Computed values

| compound | symmetry | case | theory | remark | longitudinal speed of sound in a polycrystal [km/s] | transverse speed of sound in a polycrystal [km/s] | elastic Debye temperature [K] |
|---|---|---|---|---|---|---|---|
| BaFePtP2 | F222, #22 | - | PBEsol | - | 3.997 | 2.216 | 275.5 |
| TiMnRhGe | F-43m, #216 | - | BLYP | - | 5.497 | 2.820 | 389.1 |
| CrTa4NbSi6 | P2/m | - | r2SCAN | - | 5.093 | 2.651 | 345.6 |
| Zr8Co6PdPt | P2/m | - | PBEsol | doubtful | 4.630 | 1.882 | 250.7 |
| InGa2Al2P5 | C2221 | - | SevenNet-l3i5 (machine-learned potential) | - | 5.901 | 3.301 | 391.2 |
| V3NiN | Pm-3m | on the lattice of V3PtN | MACE-MPA-0 (machine-learned potential) | - | 6.947 | 3.643 | 528.0 |
| VSnS3Se | Ima2, #46 | - | PBEsol | - | 3.884 | 2.229 | 264.2 |
| CoNi4Cu2 | C2/m, #12 | - | PBEsol | - | 5.986 | 3.150 | 477.0 |
| Cd6TiO8 | Fm-3m, #225 | - | SevenNet-0 (machine-learned potential) | - | 5.090 | 2.341 | 325.9 |
| Nb6MnMg | Pm-3, #200 | - | PBEsol | - | 5.670 | 2.752 | 359.9 |
| MgCa | Pm-3m, #221 | - | LDA | - | 5.167 | 2.902 | 313.4 |
| antiperovskite Sr3SnO | Pm-3m | - | optB86b-vdW | - | 4.526 | 2.818 | 308.8 |